Computed values

Task: estimate the r²SCAN result for Zn2Nb in P6_3/mmc, No. 194.
Answer: reflectivity at 450 nm 48 %, reflectivity at 550 nm 53 %, reflectivity at 633 nm 58 % and reflectivity at 650 nm 59 %